DFT results

We ran r2SCAN molecular dynamics on one impact of a neutral 15 eV He atom on clean W(100) (incident along the normal, on a line that passes 1.87 Å from W at the top and 0.60 Å from W 1.5 Å below the top, slab at 0 K, depths below the host's highest atom, negative above it) (remark: one trajectory, not a mean) and found that its kinetic energy (KE) of the bombarding particle after 15.4 fs is 3.47 eV, its kinetic energy (KE) of the bombarding particle after 18 fs is 7.81 eV, its kinetic energy (KE) of the bombarding particle after 24.5 fs is 7.61 eV, its kinetic energy (KE) of the bombarding particle after 30.6 fs is 11.26 eV, its kinetic energy (KE) of the bombarding particle after 38.5 fs is 13.63 eV and its kinetic energy (KE) of the bombarding particle after 43.5 fs is 13.85 eV.
When an O atom (bonded to 1 Si at 1.64 Å and 2 W at 2.18 Å; 1.7 Å into the amorphous SiO2 from the electrode's outer plane) in a stack of W(110)–amorphous SiO2–W(110) junction with O added at an areal density of 1.8 nm⁻² is calculated with LAK ΔSCF on r2SCAN geometries (remark: atoms' shifts narrowly missed their lab check; one small model of the interface; the stack has a lower, rebuilt form; the shift's zero is unsure by a few tenths of an eV), the core-level shift (CLS) of O 1s from its mean binding energy in amorphous SiO2 between 3 and 5.5 Å from the metal is -1.46 eV.
When the gas-phase dissociation Ni(acac)⁻ → Ni⁻ + acac (acac: acetylacetonato) is calculated with ωB97M-V//ωB97X-D3(BJ) (remark: not checked against measurements), the dissociation energy (T = 0 K) is 3.21 eV.
When the reaction RhF6(g) + 3/2 CH3OH(g) → Rh(s) + 3/2 CO(g) + 6 HF(g) is calculated with optB88-vdW//rev-vdW-DF2 (remark: this method missed its lab check, putting depositions too far uphill), the ΔE_elec of reaction is -4.72 eV, the thermodynamic driving force as ΔG of reaction at 200 °C, each gas at 1 bar is -8.35 eV, the thermodynamic driving force as ΔG of reaction at 300 °C, each gas at 1 bar is -9.05 eV and the thermodynamic driving force as ΔG of reaction at 400 °C, each gas at 1 bar is -9.75 eV.
We ran HSE06 on Ti on Si's site next to a vacancy of C in 4H-SiC in P63mc (4H polytype, charge -1, spin 1/2, on the hexagonal site of C and the quasi-cubic site of Si, about Cs symmetry, nucleus: Si with 4 C at 1.88 to 1.89 Å, 5.18 Å from the atom with the most spin, mean of 2 alike) and found that its N↑ − N↓ in the atom's Voronoi cell is 0.018 electrons, its net s-electron spin within the atom's projector augmented-wave sphere is 0.003 electrons, its site-projected net spin of p character (PAW sphere) is 0.008 electrons and its atomic d spin population ρ_d (PAW sphere) is 0.002 electrons.
When the aqueous half-reaction [MoO2Cl2(OH)(H2O)]⁻ + e⁻ ⇌ [MoO2Cl2(OH)]²⁻ + H2O is calculated with LC-ωPBE-D3(BJ)/SMD//B3LYP-D4 with no outer waters and a literature proton hydration energy (remark: the same calculation in ωB97M-V/SMD missed its lab check; the method's mean absolute error on like measurements is 0.44 V), the standard half-cell reduction potential versus SHE is -0.18 V.
Experimentally, NbSi2 (P6222) has a work function of 4.2 eV. We ran rev-vdW-DF2 on the (11-21) facet of NbSi2 in P6422, hexagonal (outer planes as cut: NbSi/Si/NbSi2/NbSi at depths of 0.0/0.1/0.4/0.8 Å) (remark: not checked against measurements) and found that its work function Φ is 4.54 eV.
We ran r²SCAN on an O atom (bonded to 4 In at 2.06 to 2.42 Å) in reduced-density amorphous InGaZnO4 (ρ = 5.53 g cm⁻³) (defect-free, quenched sample 4) (remark: such values missed their lab check; a learned potential made the glass) and found that its C_Q(¹⁷O) is 3.45 MHz and its EFG asymmetry parameter η is 0.58.